Relaxed structures from a DFT study of interstitial H at the Sb core of the 90° Shockley partial in GaSb (F-43m)

They can include metastable forms and reference structures, such as a clean host or a free molecule. Learned potentials proposed many of the starting structures, and made any amorphous part.

The defect in the dipole's cell (Ga288HSb288, charge +1), relaxed in r2SCAN:
577
Lattice="21.2393 -21.3152 0.0118 23.7565 21.3152 -0.032 0 0 17.3492" pbc="T T T"
Sb 22.116 -18.21 0.022
Ga 24.594 -17.315 0.018
Sb 24.478 -14.659 0.01
Sb 16.966 -14.646 0.018
Ga 19.473 -13.755 0.018
Ga 26.945 -13.73 0.002
Sb 11.881 -11.107 0.024
Sb 19.437 -11.09 0.01
Ga 21.945 -10.21 0.004
Sb 21.976 -7.547 0.003
Ga 31.878 -6.755 0.005
Ga 24.483 -6.659 -0.004
Ga 9.309 -6.626 0.018
Ga 16.978 -6.648 -0.001
Sb 31.92 -4.126 0.002
Sb 9.218 -3.958 0.021
Sb 24.601 -3.997 -0.006
Sb 39.179 -4.049 0.025
Ga 4.154 -3.107 0.023
Ga 19.65 -3.109 -0.005
Sb 20.004 -0.459 -0.006
Sb 41.319 -0.466 0
Ga 1.238 0.447 0.04
Sb 38.342 3.042 0.018
Sb 22.857 3.106 -0.011
Sb 15.523 3.232 -0.004
Ga 25.384 4.008 -0.014
Ga 40.831 4.005 0.004
Ga 18 4.058 -0.007
Sb 33.103 6.579 0.012
Sb 18.071 6.692 -0.001
Sb 25.505 6.667 -0.008
Ga 28.03 7.542 -0.005
Ga 35.631 7.509 0.002
Ga 20.555 7.57 -0.009
Sb 20.577 10.219 -0.002
Sb 28.068 10.208 -0.004
Ga 15.609 11.056 0.015
Ga 23.066 11.111 -0.01
Ga 30.587 11.09 0.009
Sb 23.025 13.768 -0.008
Sb 30.56 13.763 -0.003
Ga 18.039 14.62 0.001
Ga 25.52 14.654 -0.01
Sb 25.412 17.314 -0.012
Ga 20.392 18.193 -0.004
Ga 34.413 -3.354 0.128
Sb 3.779 -0.449 0.102
Ga 8.599 0.431 0.083
Ga 38.785 0.378 0.104
Ga 33.082 3.876 0.051
Sb 15.576 13.694 0.053
Sb 34.35 -0.713 0.267
Ga 14.948 0.672 0.33
Ga 12.659 0.661 1.338
Sb 13.227 -3.863 2.006
Sb 11.878 3.152 2.025
Sb 30.628 -11.098 2.14
Ga 13.172 -6.555 2.097
Ga 15.853 -3.048 2.14
Sb 31.046 -0.488 2.126
Sb 23.711 -0.443 2.147
Ga 26.259 0.459 2.092
Sb 26.637 3.104 2.144
Ga 29.213 3.958 2.148
Ga 7.035 4.055 2.124
Ga 14.292 4.144 2.129
Ga 9.419 7.588 2.099
Sb 18.383 -18.202 2.191
Ga 20.871 -17.3 2.19
Sb 20.745 -14.644 2.182
Sb 28.187 -14.622 2.153
Ga 15.654 -13.799 2.188
Ga 23.237 -13.76 2.176
Sb 15.649 -11.109 2.174
Sb 23.192 -11.102 2.17
Ga 33.132 -10.28 2.154
Ga 10.624 -10.17 2.194
Ga 18.17 -10.21 2.181
Ga 25.682 -10.207 2.169
Sb 33.118 -7.655 2.153
Sb 25.704 -7.555 2.165
Sb 10.636 -7.471 2.182
Sb 18.207 -7.535 2.185
Ga 35.584 -6.756 2.246
Ga 20.733 -6.659 2.173
Ga 28.198 -6.679 2.153
Sb 5.459 -3.971 2.2
Sb 20.859 -3.994 2.179
Sb 28.293 -4.023 2.15
Ga 30.785 -3.151 2.164
Ga 23.385 -3.095 2.161
Ga 38.024 -3.061 2.199
Ga 7.969 -3.027 2.232
Sb 37.39 -0.504 2.162
Sb 16.405 -0.43 2.239
Ga 18.896 0.449 2.194
Ga 42.523 0.458 2.155
Sb 4.596 3.1 2.176
Sb 19.152 3.105 2.165
Ga 36.969 3.845 2.187
Ga 21.648 4.003 2.16
Sb 29.3 6.635 2.155
Sb 36.889 6.557 2.167
Sb 21.767 6.661 2.161
Sb 14.353 6.756 2.164
Ga 31.848 7.489 2.193
Ga 16.85 7.564 2.167
Ga 24.267 7.561 2.159
Sb 16.854 10.199 2.179
Sb 24.308 10.223 2.162
Sb 31.872 10.189 2.174
Ga 19.332 11.097 2.165
Ga 26.815 11.113 2.162
Sb 19.288 13.746 2.167
Sb 26.791 13.778 2.162
Ga 21.767 14.642 2.162
Ga 29.301 14.676 2.168
Sb 21.652 17.294 2.158
Ga 24.126 18.193 2.154
Sb 23.788 20.853 2.163
Sb 35.606 -4.123 2.32
Ga 5.084 0.455 2.254
Sb 34.321 2.982 2.263
Sb 7.673 -0.363 2.416
Ga 33.558 0.418 2.539
Sb 12.668 -0.379 3.87
Ga 12.073 -2.978 4.226
Ga 38.806 0.409 4.173
Ga 10.677 4.102 4.226
Sb 24.476 -14.656 4.345
Sb 16.975 -14.649 4.35
Ga 19.48 -13.759 4.348
Ga 26.957 -13.769 4.336
Sb 19.444 -11.097 4.343
Sb 26.903 -11.122 4.332
Ga 29.387 -10.254 4.314
Ga 14.391 -10.164 4.332
Ga 21.949 -10.215 4.339
Sb 21.982 -7.555 4.336
Sb 29.378 -7.621 4.319
Sb 14.408 -7.469 4.304
Ga 31.879 -6.846 4.317
Ga 24.482 -6.658 4.331
Sb 31.881 -4.231 4.305
Sb 24.601 -4.001 4.326
Sb 39.216 -4.049 4.346
Ga 19.614 -3.086 4.343
Ga 27.106 -3.114 4.317
Sb 27.357 -0.458 4.303
Sb 41.339 -0.46 4.321
Ga 29.84 0.441 4.251
Ga 1.252 0.456 4.342
Sb 15.441 3.103 4.274
Sb 22.869 3.107 4.326
Sb 30.437 3.053 4.345
Sb 38.352 3.058 4.341
Sb 8.205 3.223 4.326
Ga 17.927 3.986 4.326
Ga 25.397 4.007 4.314
Ga 40.845 4.006 4.322
Sb 18.04 6.643 4.334
Sb 10.656 6.733 4.253
Sb 25.519 6.672 4.321
Ga 20.529 7.538 4.327
Ga 35.631 7.499 4.337
Ga 13.132 7.598 4.332
Ga 28.044 7.558 4.317
Sb 13.121 10.222 4.333
Sb 20.562 10.192 4.329
Sb 28.092 10.233 4.324
Ga 23.052 11.094 4.331
Ga 30.616 11.136 4.332
Sb 23.014 13.752 4.331
Sb 30.624 13.827 4.328
Ga 18.055 14.621 4.341
Ga 25.508 14.641 4.329
Sb 25.39 17.299 4.326
Ga 20.423 18.197 4.334
Sb 22.124 -18.205 4.359
Ga 24.602 -17.307 4.356
Sb 11.881 -11.113 4.356
Ga 16.952 -6.611 4.351
Ga 9.39 -6.506 4.359
Sb 17.042 -3.936 4.36
Sb 9.413 -3.794 4.362
Ga 4.123 -3.12 4.357
Sb 3.762 -0.459 4.359
Sb 19.977 -0.437 4.416
Ga 15.151 0.43 4.389
Ga 22.523 0.456 4.351
Ga 33.073 3.869 4.432
Sb 33.098 6.573 4.391
Ga 15.62 11.051 4.351
Sb 15.598 13.681 4.374
Ga 34.3 -3.296 4.481
Ga 8.787 0.656 4.684
Sb 33.84 -0.704 4.996
Ga 11.07 0.645 5.694
Sb 31.179 -0.668 6.233
Sb 37.743 -0.481 6.42
Sb 11.826 3.135 6.373
Ga 9.428 7.575 6.44
Sb 18.37 -18.204 6.53
Ga 20.862 -17.306 6.53
Sb 20.739 -14.648 6.522
Sb 28.186 -14.613 6.521
Ga 23.234 -13.767 6.518
Ga 15.703 -13.747 6.514
Sb 15.671 -11.075 6.497
Sb 23.187 -11.108 6.511
Sb 30.631 -11.102 6.481
Ga 10.624 -10.174 6.523
Ga 18.19 -10.199 6.509
Ga 25.677 -10.218 6.498
Ga 33.12 -10.247 6.511
Sb 25.695 -7.567 6.499
Sb 33.114 -7.62 6.513
Sb 10.634 -7.476 6.524
Sb 18.224 -7.534 6.502
Ga 20.745 -6.658 6.502
Ga 28.19 -6.708 6.49
Ga 13.167 -6.557 6.493
Sb 28.259 -4.064 6.489
Sb 5.433 -4.004 6.516
Sb 20.871 -3.998 6.497
Sb 13.215 -3.863 6.48
Ga 30.752 -3.264 6.457
Ga 7.931 -3.052 6.511
Ga 23.396 -3.1 6.496
Ga 37.98 -3.149 6.501
Sb 23.731 -0.45 6.509
Ga 26.234 0.479 6.487
Ga 42.558 0.462 6.474
Sb 4.594 3.115 6.516
Sb 19.127 3.094 6.5
Sb 26.618 3.12 6.492
Ga 14.31 4.004 6.46
Ga 21.638 3.99 6.49
Ga 29.173 4.004 6.48
Ga 37.06 3.977 6.518
Ga 7.045 4.067 6.522
Sb 36.953 6.647 6.504
Sb 14.334 6.654 6.48
Sb 21.761 6.653 6.496
Sb 29.283 6.668 6.496
Ga 16.82 7.531 6.5
Ga 24.265 7.547 6.49
Ga 31.824 7.533 6.525
Sb 16.844 10.175 6.516
Sb 24.305 10.209 6.496
Sb 31.863 10.217 6.508
Ga 19.329 11.068 6.498
Ga 26.812 11.094 6.494
Sb 19.298 13.716 6.495
Sb 26.78 13.758 6.495
Ga 21.771 14.64 6.502
Ga 29.287 14.649 6.492
Sb 21.668 17.296 6.501
Ga 24.141 18.201 6.503
Sb 23.846 20.869 6.503
Ga 35.603 -6.789 6.557
Sb 35.579 -4.16 6.604
Ga 15.807 -3.009 6.551
Sb 7.34 -0.435 6.617
Ga 4.861 0.453 6.564
Ga 18.668 0.452 6.576
Sb 34.535 3.048 6.607
Sb 16.068 -0.348 6.733
Ga 35.294 0.478 6.874
Sb 11.064 -0.415 8.207
Ga 30.124 0.445 8.499
Ga 29.411 -10.209 8.649
Sb 14.441 -7.517 8.64
Ga 11.719 -3.009 8.554
Sb 27.537 -0.455 8.576
Ga 38.907 0.42 8.586
Sb 30.475 3.087 8.617
Ga 10.691 4.084 8.558
Sb 10.646 6.712 8.608
Ga 13.134 7.554 8.643
Sb 13.125 10.182 8.649
Sb 22.124 -18.207 8.701
Ga 24.6 -17.308 8.696
Sb 24.486 -14.651 8.686
Sb 16.971 -14.641 8.691
Ga 19.478 -13.752 8.692
Ga 26.953 -13.718 8.677
Sb 11.881 -11.102 8.696
Sb 19.44 -11.088 8.685
Sb 26.917 -11.076 8.671
Ga 14.402 -10.197 8.67
Ga 21.948 -10.207 8.679
Sb 29.426 -7.564 8.659
Sb 21.979 -7.544 8.677
Ga 24.487 -6.656 8.669
Ga 31.92 -6.702 8.675
Ga 9.308 -6.625 8.693
Ga 16.977 -6.647 8.674
Sb 31.97 -4.053 8.669
Sb 39.208 -4.093 8.653
Sb 9.216 -3.957 8.697
Sb 17.099 -3.984 8.668
Sb 24.607 -3.994 8.667
Ga 4.159 -3.109 8.703
Ga 19.648 -3.108 8.671
Ga 27.118 -3.098 8.652
Sb 20 -0.458 8.671
Sb 41.4 -0.466 8.653
Ga 1.262 0.452 8.737
Ga 22.511 0.461 8.654
Sb 8.268 3.108 8.662
Sb 22.855 3.108 8.665
Sb 38.353 3.053 8.687
Sb 15.522 3.231 8.67
Ga 33.083 3.902 8.712
Ga 25.382 4.011 8.66
Ga 40.847 4.013 8.675
Ga 17.998 4.058 8.667
Sb 33.101 6.597 8.683
Sb 18.071 6.692 8.67
Sb 25.503 6.67 8.667
Ga 28.027 7.546 8.669
Ga 35.631 7.515 8.667
Ga 20.555 7.57 8.666
Sb 20.577 10.218 8.672
Sb 28.067 10.211 8.671
Ga 15.612 11.047 8.686
Ga 23.068 11.107 8.667
Ga 30.586 11.092 8.68
Sb 15.586 13.683 8.719
Sb 23.029 13.763 8.67
Sb 30.559 13.764 8.671
Ga 18.058 14.581 8.658
Ga 25.523 14.652 8.668
Sb 25.418 17.311 8.67
Ga 20.409 18.182 8.666
Ga 34.474 -3.262 8.82
Sb 3.794 -0.45 8.789
Ga 8.596 0.431 8.759
Ga 14.946 0.671 9.005
Sb 35.006 -0.682 9.309
Ga 12.657 0.66 10.012
Sb 37.614 -0.655 10.627
Sb 13.227 -3.862 10.681
Sb 31.083 -0.498 10.746
Sb 11.878 3.15 10.7
Sb 28.186 -14.622 10.828
Sb 15.648 -11.109 10.848
Sb 23.195 -11.1 10.844
Sb 30.625 -11.101 10.814
Ga 33.126 -10.289 10.825
Ga 25.685 -10.204 10.842
Sb 33.112 -7.664 10.826
Sb 25.71 -7.551 10.837
Ga 20.733 -6.659 10.847
Ga 28.205 -6.674 10.825
Ga 13.172 -6.553 10.771
Sb 28.299 -4.017 10.821
Ga 38.006 -3.269 10.844
Ga 30.795 -3.157 10.838
Ga 23.387 -3.094 10.833
Ga 15.853 -3.047 10.815
Sb 23.721 -0.442 10.815
Ga 26.274 0.46 10.754
Ga 42.52 0.467 10.84
Sb 19.151 3.107 10.84
Sb 26.638 3.106 10.815
Ga 36.937 3.851 10.842
Ga 21.647 4.006 10.836
Ga 29.212 3.962 10.818
Ga 7.035 4.054 10.8
Ga 14.292 4.142 10.803
Sb 29.299 6.639 10.827
Sb 36.884 6.562 10.833
Sb 21.765 6.664 10.838
Sb 14.353 6.754 10.838
Ga 9.418 7.586 10.773
Ga 16.851 7.558 10.84
Ga 24.266 7.561 10.836
Sb 24.308 10.222 10.84
Sb 31.871 10.197 10.847
Ga 19.334 11.091 10.842
Ga 26.815 11.112 10.839
Sb 19.29 13.739 10.845
Sb 26.791 13.776 10.841
Ga 21.768 14.636 10.839
Ga 29.302 14.674 10.845
Sb 21.653 17.29 10.836
Ga 24.126 18.192 10.833
Sb 23.785 20.853 10.849
Sb 18.387 -18.197 10.866
Ga 20.877 -17.296 10.868
Sb 20.747 -14.642 10.857
Ga 15.654 -13.799 10.859
Ga 23.239 -13.757 10.85
Ga 10.625 -10.168 10.867
Ga 18.17 -10.21 10.855
Sb 10.636 -7.469 10.856
Sb 18.207 -7.535 10.859
Ga 35.59 -6.822 10.927
Sb 5.461 -3.974 10.879
Sb 20.861 -3.993 10.852
Ga 7.969 -3.028 10.909
Sb 16.404 -0.429 10.914
Ga 5.089 0.455 10.941
Ga 18.894 0.451 10.87
Sb 34.286 3.005 10.935
Sb 4.597 3.099 10.854
Ga 31.844 7.501 10.865
Sb 16.857 10.191 10.851
Sb 35.563 -4.194 11.008
Sb 7.676 -0.364 11.097
Ga 33.536 0.436 11.191
Sb 12.667 -0.379 12.545
Ga 12.074 -2.978 12.902
Sb 41.233 -0.466 12.945
Ga 29.871 0.441 12.883
Ga 38.658 0.443 12.933
Sb 15.441 3.103 12.949
Ga 10.677 4.1 12.9
Sb 10.655 6.729 12.927
Sb 22.124 -18.207 13.037
Ga 24.601 -17.308 13.032
Sb 16.965 -14.655 13.023
Sb 24.474 -14.657 13.02
Ga 19.475 -13.764 13.022
Ga 26.955 -13.77 13.011
Sb 11.882 -11.111 13.029
Sb 19.441 -11.101 13.017
Sb 26.901 -11.123 13.006
Ga 29.384 -10.255 12.988
Ga 14.391 -10.163 13.006
Ga 21.947 -10.217 13.012
Sb 21.982 -7.556 13.008
Sb 29.375 -7.622 12.994
Sb 14.409 -7.468 12.978
Ga 31.877 -6.851 12.993
Ga 24.483 -6.658 13.002
Ga 16.953 -6.61 13.025
Ga 9.391 -6.508 13.035
Sb 31.877 -4.235 12.984
Sb 39.206 -4.063 13.048
Sb 24.604 -4 12.996
Sb 17.044 -3.936 13.034
Sb 9.415 -3.796 13.038
Ga 4.12 -3.121 13.034
Ga 19.615 -3.085 13.017
Ga 27.109 -3.109 12.988
Sb 3.753 -0.461 13.04
Sb 27.378 -0.454 12.963
Ga 1.237 0.453 13.03
Ga 22.529 0.456 13.021
Sb 22.87 3.107 12.999
Sb 30.437 3.058 13.014
Sb 38.317 3.09 13.004
Sb 8.205 3.221 13.001
Ga 17.927 3.987 13.002
Ga 25.399 4.005 12.988
Ga 40.839 3.998 12.993
Sb 18.039 6.643 13.011
Sb 25.52 6.67 12.997
Ga 20.527 7.541 13.006
Ga 35.631 7.502 13.011
Ga 13.13 7.594 13.005
Ga 28.046 7.556 12.994
Sb 13.118 10.216 13.006
Sb 20.56 10.196 13.011
Sb 28.093 10.23 13
Ga 15.622 11.026 13.028
Ga 23.05 11.095 13.008
Ga 30.617 11.134 13.01
Sb 23.011 13.753 13.011
Sb 30.625 13.825 13.005
Ga 18.052 14.604 13.024
Ga 25.505 14.64 13.006
Sb 25.387 17.299 13.005
Ga 20.406 18.196 13
Sb 19.981 -0.437 13.088
Ga 15.151 0.431 13.064
Ga 33.06 3.899 13.11
Sb 33.092 6.593 13.065
Sb 15.602 13.651 13.06
Ga 34.292 -3.29 13.162
Ga 8.79 0.655 13.361
Sb 33.794 -0.694 13.608
Ga 11.072 0.646 14.37
Sb 31.138 -0.673 14.91
Sb 11.827 3.136 15.049
Ga 30.746 -3.28 15.142
Ga 42.454 0.447 15.149
Ga 14.31 4.005 15.135
Ga 9.426 7.57 15.114
Sb 18.352 -18.208 15.204
Ga 20.851 -17.314 15.202
Sb 20.731 -14.655 15.197
Sb 28.183 -14.616 15.196
Ga 23.227 -13.772 15.191
Ga 15.702 -13.747 15.192
Sb 15.671 -11.074 15.172
Sb 23.182 -11.113 15.185
Sb 30.626 -11.109 15.154
Ga 33.116 -10.256 15.184
Ga 10.626 -10.177 15.2
Ga 18.19 -10.199 15.183
Ga 25.672 -10.223 15.172
Sb 25.688 -7.571 15.172
Sb 33.101 -7.633 15.19
Sb 10.636 -7.479 15.199
Sb 18.225 -7.535 15.176
Ga 35.594 -6.811 15.228
Ga 20.747 -6.659 15.175
Ga 28.181 -6.711 15.164
Ga 13.168 -6.558 15.168
Sb 28.249 -4.065 15.164
Sb 5.434 -4.005 15.19
Sb 20.873 -3.999 15.17
Sb 13.217 -3.864 15.154
Ga 37.952 -3.159 15.202
Ga 7.931 -3.054 15.185
Ga 23.398 -3.102 15.168
Ga 15.808 -3.009 15.226
Sb 23.738 -0.452 15.176
Sb 37.695 -0.492 15.187
Ga 4.862 0.452 15.237
Ga 18.671 0.452 15.249
Ga 26.244 0.475 15.152
Sb 4.594 3.113 15.19
Sb 19.128 3.094 15.175
Sb 26.62 3.117 15.167
Ga 21.639 3.989 15.164
Ga 29.176 3.995 15.159
Ga 37.046 3.987 15.212
Ga 7.045 4.065 15.196
Sb 14.333 6.655 15.156
Sb 21.761 6.652 15.171
Sb 29.286 6.661 15.172
Sb 36.951 6.655 15.181
Ga 16.82 7.529 15.179
Ga 24.266 7.545 15.166
Ga 31.825 7.532 15.209
Sb 16.843 10.172 15.2
Sb 24.305 10.208 15.172
Sb 31.864 10.215 15.187
Ga 19.324 11.078 15.18
Ga 26.813 11.092 15.17
Sb 19.287 13.729 15.19
Sb 26.78 13.757 15.17
Ga 21.76 14.648 15.176
Ga 29.287 14.647 15.167
Sb 21.65 17.307 15.177
Ga 24.126 18.205 15.173
Sb 23.778 20.867 15.165
Sb 35.56 -4.186 15.271
Sb 7.341 -0.437 15.291
Sb 34.523 3.064 15.265
Sb 16.07 -0.348 15.407
Ga 35.258 0.494 15.438
H 32.766 -0.646 16.907
Sb 11.067 -0.414 16.882
Ga 11.72 -3.009 17.228
Ga 30.088 0.43 17.198
Ga 10.692 4.085 17.233
Sb 26.903 -11.091 17.346
Ga 14.402 -10.199 17.346
Ga 29.395 -10.235 17.324
Sb 29.392 -7.597 17.334
Sb 14.442 -7.518 17.315
Sb 17.101 -3.985 17.342
Ga 27.11 -3.102 17.332
Sb 27.51 -0.459 17.264
Ga 22.517 0.458 17.324
Sb 8.269 3.109 17.336
Sb 30.47 3.072 17.299
Sb 10.646 6.713 17.282
Ga 13.134 7.557 17.319
Sb 13.124 10.185 17.325
